Calculated properties

Task: estimate the r2SCAN result for LiZnGe [P63/mmc].
Answer: formation energy per atom -0.20 eV atom⁻¹